rev-vdW-DF2 predicts that the reaction Ru(dmpd)2* → Ru(dmpd)* + dmpd* on Ru(0001) (dmpd: 2,4-dimethylpentadienyl) (remark: the saddle is mainly another motion than the bond's breaking; further bonds break past the saddle) has a Ru-C separation at the saddle point for the dissociating bond of 2.24 Å, a magnitude of the imaginary frequency at the transition state in the rigid-slab approximation of 95 cm-1, a Bader charge on the adsorbate in the transition state (net) of -0.29 e and a ZPE difference between transition state and initial state of -0.13 eV. ωB97M(2)//PBE0-D3(BJ) predicts that the gas-phase reaction Ti(C5Me5)(OiPr)3 → Ti(C5Me5)(OiPr)2 + OiPr (remark: not checked against measurements) has a BDE at 298 K of 386.7 kJ/mol. scalar-relativistic r2SCAN predicts that a single gas-phase pair of neutral Cs and Au atoms (lowest electronic state found, classical scattering, repulsive part of the potential, Au projectile on a stationary Cs target, lab-frame energy) (remark: not checked against measurements) has a nuclear stopping cross-section ε$_n$ at an incident energy of 248 eV of 703 eV Å², a nuclear stopping cross-section ε$_n$ at an incident energy of 745 eV of 1400 eV Å², a nuclear stopping cross-section ε$_n$ at an incident energy of 2482 eV of 2750 eV Å² and a nuclear stopping cross-section ε$_n$ at an incident energy of 7446 eV of 4620 eV Å². r2SCAN predicts that a Ga atom (bonded to 5 O; 3.99 Å from the defect) at an O vacancy holding two H (charge 0; as two H on metals; the missing O was bonded to 1 Ga and 2 Zn; nearest metals Zn at 1.8 Å, Zn at 1.9 Å, Ga at 2.4 Å, Zn at 3.3 Å and Ga at 3.3 Å) in a-InGaZnO (In:Ga:Zn = 1:1:4) (remark: not checked against measurements; a learned potential made the glass; with the core hole its sign may differ) has a Ga 1s XPS binding energy shift (initial-state approximation) referenced to the mean of all Ga sites in the defect-free film of -0.38 eV and an initial-state chemical shift of the Ga 1s XPS binding energy from the same atom's defect-free value of -0.05 eV. HSE06 on r2SCAN geometries predicts that an In atom (neighbours O at 2.12, 2.14, 2.22, 2.28 and 2.32 Å; nearest metal Zn at 2.93 Å; 2.12 Å from the defect) with the most spin in its sphere at an O vacancy (charge +1; the missing O was bonded to 2 In and 2 Zn; nearest metals Zn at 2.0 Å, In at 2.1 Å, In at 2.3 Å, Zn at 2.5 Å and In at 3.2 Å) in amorphous In-Ga-Zn oxide (In:Ga:Zn = 1:1:2) (remark: not checked against measurements; a learned potential made the glass; this method's Ga and In couplings were 30 to 70% too small in two measured radicals; the isotropic part lacks core polarization; this form is never the stable one in HSE06) has an isotropic hyperfine interaction with the indium-115 nucleus of 1875 MHz, a ¹¹⁵In HFCC (smallest-magnitude principal component) of 1828 MHz, a ¹¹⁵In hyperfine coupling tensor principal component (intermediate in magnitude) of 1828 MHz and a principal hyperfine parameter A$_{ii}$ of ¹¹⁵In (largest in magnitude) of 1969 MHz. rev-vdW-DF2 gives O atom adsorbed on Mo(110) at a Cl precoverage of 8.9 nm⁻² (cell cross-section 1.12 nm^2) (remark: the layer rearranges into a higher form than its reference, and a lower one may exist) a shortest interfacial O–Mo bond, adsorbate O to surface Mo of 2.01 Å. ωB97M-V/SMD//B3LYP-D4 predicts that the intermediate in the aqueous cleavage of the Si-N bond of Si(NH2)3-N(CH3)2 (a cluster model of SiCN) by HF with H3O⁺ (3 further explicit waters, etchant at 1 mol/L, its parts already together, associative path; at this point: adduct) has a WBI of the Si–N bond to the leaving group of 0.43, a charge of the central Si in Knizia's intrinsic atomic orbital scheme of 1.78 e, an IAO charge on the leaving N of -0.47 e and a Wiberg bond order of the new Si–F bond of 0.58. rev-vdW-DF2 predicts that an antiparallel bilayer of H-MoTe2 in AbA BaB stacking (stacking listed bottom to top, anions in uppercase) (remark: not checked against measurements) has a calculated bandgap energy of 0.97 eV. r2SCAN with semicore states predicts that an O atom (bonded to 3 Ga at 1.85 to 2.02 Å) in amorphous InGaO_x (In/Ga = 1/5) (quenched, defect-free, sample ID 2) (remark: such values missed their lab check; a learned potential made the glass) has a ¹⁷O quadrupole coupling constant (C_Q) of 5.67 MHz. HSE06-D3(BJ)//r2SCAN+rVV10 predicts that the etch step (*O)2SiF2 + CF4(g) → (*O)SiF3 + *OCF3 (CF4 breaking the Si-O back bond; once the site has reacted with 1 HF) on α-cristobalite SiO2(101) with 4.9 F per nm² (1.63 nm² cell) (remark: not checked against measurements) has an initial-state adsorption energy E$_{ad}$ (negative for binding) of -0.14 eV, an energy of the product state with respect to the non-interacting reactants of 0.73 eV and a ΔE$_{rxn}$ (separated reactants → product, best site found) of 0.22 eV. r2SCAN-D4//ωB97X-D3(BJ) predicts that the H$_2$O⁺ + InH + 2e⁻ fragmentation channel of gas-phase InH(OH$_2$) under electron impact (remark: not checked against measurements) has a thermodynamic threshold (T = 0 K) of 12.67 eV. r2SCAN+rVV10 predicts that m-ZrO$_2$ (space group P21/c) with substitutional Gd at 12.5% and Ge at 6.25% of cation sites plus charge-compensating vacancies at 3.12% of O sites (fully relaxed Zr$_{26}$Gd$_4$Ge$_2$O$_{62}$ supercell, one special quasi-random structure) (remark: not checked against measurements; the polar phase is strongly distorted) has an energy difference from the polar Pca2_1 phase, E − E(Pca2_1) of 10.5 meV per formula unit. HSE06-D3(BJ)//r2SCAN+rVV10 gives the reaction Ru(tmm)(CO)3 → Ru(tmm)(CO)2* + CO (Ru(tmm)(CO)3 = tricarbonyl(trimethylenemethane)ruthenium) at a full inhibitor layer of butylphosphonic acid (bound by BuPO3H2 + OH* → PC4H10O3* + H2O; 3.3 per nm²) on a-HfO$_2$ with a surface OH coverage of 6.7 per nm² (simulation cell cross-section 1.19 nm²) (remark: not checked against measurements; one patch of a glass that a learned potential made) a reaction energy before product desorption, relative to the separated reactants of 2.71 eV. HSE06 on r2SCAN geometries gives a Zn atom (bonded to 5 O; 3.38 Å from the defect) at interstitial H (charge +1; as a hydroxyl; nearest metals Ga at 2.3 Å, Zn at 2.4 Å, Ga at 2.5 Å, Ga at 2.9 Å and In at 3.3 Å) in amorphous In-Ga-Zn oxide (In:Ga:Zn = 2:1:2) (remark: such values missed their lab check; a learned potential made the glass; includes a lasting rearrangement of the glass) a C_Q (e²qQ/h) of ⁶⁷Zn of -19.7 MHz. optB88-vdW//r2SCAN+rVV10 predicts that the reaction WCl5 → WCl4* + Cl* (with one of the surface's O pulled off it and onto the W, so that the unit has no bond to the surface) on native copper oxide modeled as Cu$_2$O(100) with 5.6 bridging OH nm⁻² (simulation cell cross-section 1.43 nm²) (remark: r2SCAN+rVV10 missed its lab check on barriers; a lower path may exist) has a ΔE‡ relative to the separated reactants of -1.52 eV. PBEsol on r2SCAN+rVV10 geometries predicts that the TiB$_2$(0001)/w-Al$_{0.75}$Sc$_{0.25}$N(0001)/TiB$_2$(0001) junction in short circuit with B termination of both electrodes (8-cation-plane alloy film, zigzag-chain minority-cation order, AlB$_2$-type TiB$_2$ strained to match, abrupt contacts, single-domain state) (remark: not checked against measurements; the electrode is strained by up to 6.8%) has an electric field in the film perpendicular to the interfaces (positive in the polarisation direction) of 7.0 MV/cm. RPBE//rev-vdW-DF2 predicts that the elementary step SiH$_2$N(C(CH$_3$)(NCH$_3$))(CH$_3$)* → SiH$_2$* + Me-amd* on the (111) surface of nickel (Me-amd: N,N'-dimethylacetamidinate) (remark: not checked against measurements) has a reaction energy with each species adsorbed separately of 0.03 eV. B3LYP-D4/C-PCM gives the intermediate in the aqueous cleavage of the Si-N bond of Si(OH)3-NHSi(OH)3 (a cluster model of silicon nitride) by acid hydrolysis with H3O⁺ (3 further explicit waters, etchant at 1 mol/L, associative path; at this point: adduct) a r(Si–N_leaving) of 1.978 Å. r2SCAN+rVV10 predicts that the reaction WF6 → WF5* + F* at a full inhibitor layer of aniline (bound by aniline → C6H6N* + ½ H2; 4.5 per nm²), less one molecule per cell, on clean TiN(100) (simulation cell cross-section 1.78 nm²) (remark: not checked against measurements) has a reaction energy before product desorption, relative to the separated reactants of -3.74 eV. r2SCAN predicts that an H atom (neighbours Zn at 1.74 Å (which has 3 O), In at 1.77 Å (3 O); nearest O at 2.77 and 3.02 Å) at an O vacancy holding one H (charge +1; as H on metal; the missing O was bonded to 1 In, 1 Ga and 1 Zn; nearest metals In at 2.0 Å, Zn at 2.0 Å, Ga at 3.4 Å, In at 3.6 Å and Zn at 4.1 Å) in amorphous InGaZnO4 of low density (4.75 g/cm³) (remark: such values missed their lab check, which had only other elements; a learned potential made the glass) has a ²H quadrupole coupling constant C_Q of 0.073 MHz and an EFG asymmetry parameter η of 0.20. B3LYP-D4/C-PCM predicts that the first transition state in the aqueous cleavage of the Si-N bond of Si(OSiH3)2(NH2)-NHSiH3 (a cluster model of silicon oxynitride) by H3PO4 (3 further explicit waters, etchant at 1 mol/L, associative path; at this point: Si-O forms) has a r(Si–N_leaving) of 1.686 Å, an imag. freq. (abs. value) of 62 cm-1, a forming Si–O bond distance of 2.462 Å and an angle between the incoming and leaving groups at the reaction center of 84 degrees. optB88-vdW//rev-vdW-DF2 predicts that the reaction AlH3(N(CH3)3)* → AlH2(N(CH3)3)* + H* on Ir(111) precovered with 11.6 F per nm² (cell cross-section 1.03 nm^2) (remark: the same calculation in rev-vdW-DF2 missed its lab check on clean surfaces' barriers; the saddle has no imaginary mode on a rigid slab) has a transition-state energy relative to the gas-phase reactant of -6.47 eV. ωB97M-V/SMD//B3LYP-D4 gives the Hf-O hydrolysis step in acidic wet etching of HfO$_2$ (modeled by the Hf(OH)$_2$F-OHf(OH)$_3$ cluster) with aqueous H$_3$O⁺ (hydrolysis reaction, 3 additional explicit waters, etchant concentration 1 mol/L) (remark: this method missed its lab check; includes the metal's uptake of water; the metal may hold too few waters; forms with a further bridge, which can be much lower, were left out) an E$_{el}$(reactant complex) − E$_{el}$(separated reactants) of -214.4 kJ/mol, an electronic energy of the Hf–O bond-breaking TS with respect to the isolated reactants of -153.7 kJ/mol and an E$_{el}$(product complex) − E$_{el}$(separated reactants) of -166.6 kJ/mol. PBEsol ΔSCF on r2SCAN geometries predicts that chlorine incorporated on the oxygen sublattice adjacent to a vacant oxygen site in baddeleyite (zirconia) (charge +3, on the O site with 3 Zr at 2.05 to 2.16 Å, atom: O with 4 Zr at 2.03 to 2.33 Å, 3.0 Å from the defect) (remark: such values missed their lab check) has an O 1s BE shift referenced to the same crystallographic site in the pristine host of 0.91 eV and an O 1s BE shift referenced to the mean over O sites in the pristine host of 1.13 eV. CCSD(T)//ωB97X-D3(BJ) gives the gas-phase ligand-exchange reaction AlCl3 + SiH3N(CH3)2 → Al(N(CH3)2)Cl2 + SiH3Cl (remark: not checked against measurements) a ΔH of reaction at 298 K of 11.1 kJ/mol. RPBE//rev-vdW-DF2 gives the CH$_2$C_ads → CHC_ads + H_ads step on the Ru/Si-terminated surface of CsCl-type RuSi(110) an E$_a$ from the adsorbed reactant of 1.51 eV. r2SCAN gives interstitial Ru in GaAl7N8 in Cm (an ordered alloy) (remark: this charge state isn't settled) a QTAIM charge of the Ru atom with the defect in the 0 charge state of -0.32 e. rev-vdW-DF2 predicts that the band of the Si-H stretch of SiH bonded to three Si (2 modes per cell) at the reacting site after the step SiH3Cl(g) → SiH3* + Cl* (at two bonded surface atoms (bare Si and bare Si)) on otherwise H-terminated Si(110) (supercell cross-section 1.3 nm²) (remark: not checked against measurements; the product may have lower forms) has an out-of-plane IR intensity per cell of 12 km/mol. r2SCAN predicts that an O atom (bonded to 1 Ga and 3 Zn; 3.97 Å from the defect) at interstitial H (charge -1; as a hydroxyl; nearest metals Ga at 2.4 Å, Zn at 2.5 Å, Zn at 2.6 Å, Zn at 2.7 Å and Ga at 2.9 Å) in a-InGaZnO (In:Ga:Zn = 1:3:6) (remark: such values missed their lab check; a learned potential made the glass; metals trap two of the electrons, and in HSE06 such forms are almost never as stable as charge +1; includes a lasting rearrangement of the glass) has a ¹⁷O quadrupole coupling constant (C_Q) of 2.89 MHz and an EFG asymmetry parameter η of 0.60. DD-PBE0 on HSE06 geometries predicts that phosphorus incorporated on the carbon sublattice adjacent to a vacant carbon site in 4H-silicon carbide (4H polytype, charge +2, spin 1/2, on the quasi-cubic site of C and the quasi-cubic site of C, about C1 symmetry, nucleus: Si with 3 C at 1.87 to 1.91 Å and 1 Si at 2.63 Å, 3.31 Å from the atom with the most spin) (remark: the isotropic part lacks core polarization) has an A$_{iso}$(²⁹Si) of -27.5 MHz and an axial spin-dipolar term b of the ²⁹Si A-tensor (A∥ = a$_{iso}$ + 2b) of -8.44 MHz. r2SCAN predicts that Y on Si's site in β-Si3N4 in P63/m (charge -1, atom: Si with 4 N at 1.65 to 1.74 Å, 3.2 Å from the defect) has a ground-state partial charge on silicon from Bader analysis of 3.09 e and a Bader charge difference Δq of Si (defective minus pristine crystal) of 0.01 e. TASK predicts that an O vacancy with added F near the interface of orthorhombic Hf0.5Zr0.5O2(100) on amorphous SiO2 (located 0.3 Å inside the orthorhombic Hf$_{0.5}$Zr$_{0.5}$O$_2$ layer from interface 1) (remark: one site in one model; shallow levels aren't counted) has a stable charge across the gap of orthorhombic Hf0.5Zr0.5O2 of 1 e.